Computed values

conversion of adsorbed CH3OH and adsorbed oxygen into adsorbed CH3O and adsorbed OH on Mo(111); RPBE//rev-vdW-DF2 (remark: a lower minimum lies just before the saddle; the top lies below the separated reactants or products); ETS − EIS, with the reactants adsorbed separately as the initial state -0.37 eV